When a 2D sheet of O₃Sn₂Zn (space group Pmmn) (2-layer stack) is calculated with r2SCAN meta-GGA, the ionization potential is 4.63 eV.
We ran r2SCAN meta-GGA on Ge₃Si₂Sn(010) (space group Cmc2₁) (H-capped slab of thickness 10.5 Å) and found that its ionization potential is 3.96 eV.
We ran WC on the (100) surface of MgHgTe2 (space group Pmn21) (9.2 Å film) and found that its ionization potential is 5.33 eV.
When a 2D sheet of MoSSe (space group Pmma) (2-layer stack) is calculated with r²SCAN+rVV10, the ionization potential is 5.53 eV.
When AgInMg₂Se₄(010) (space group Cm) (film thickness 8.5 Å) is calculated with GGA-PBEsol, the ionization potential is 5.60 eV.
When Bi₃CuO₆(110) (space group P2/m) (film thickness 12.6 Å) is calculated with r²SCAN+D4, the ionization potential is 5.37 eV.
We ran HSE06 hybrid DFT on IrNb₂Si₂(100) (space group P4/mbm) (film thickness 12.2 Å) and found that its ionization potential is 4.42 eV.
When O₄PbZr(110) (space group I4₁/a) (film thickness 5.5 Å) is calculated with WC, the ionization potential is 5.78 eV.
We ran r2SCAN meta-GGA on BrCl₂Cs₃(112̄0) (space group P3̄m1) (film thickness 9.9 Å) and found that its ionization potential is 5.49 eV.
We ran SCAN+rVV10 on MgPbS₃Sn(112̄0) (space group P3m1) (film thickness 7.9 Å) and found that its ionization potential is 4.90 eV.
When Li₂O(010) (space group Pnma) (film thickness 9.3 Å) is calculated with r2SCAN meta-GGA, the ionization potential is 3.96 eV.
We ran r2SCAN meta-GGA on Al₂AsGa₄Sb₅(100) (space group C2) (film thickness 12.8 Å) and found that its ionization potential is 4.88 eV.
When Al₂As₃B(010) (space group Imm2) (film thickness 11.4 Å) is calculated with MS-B86bl, the ionization potential is 4.63 eV.
When Cd₅Se₄Te(100) (space group I4̄) (film thickness 14.6 Å) is calculated with GGA-PBEsol, the ionization potential is 5.52 eV.
We ran DFT-LDA on a 2D sheet of S₃SeSnZr (space group Pmn2₁) (2-layer stack) (remark: doubtful) and found that its ionization potential is 6.46 eV.
We ran HSE06+D3(BJ) on a 2D sheet of BiSbSeTe₂ (space group R3̄m) (3-layer stack) (remark: doubtful) and found that its ionization potential is 5.16 eV.